C16H18ClNO3 (P-1, #2) by r2SCAN+SOC → spin splitting ΔEVB 0.00 meV, valence-band linear Rashba/Dresselhaus spin-splitting coefficient 0.00 eV Å, conduction-band spin splitting 0.00 meV, spin-splitting coefficient αCB 0.00 eV Å
SrFe2O4 (P2_1/m, #11) by r2SCAN+U → formation energy -2.14 eV/atom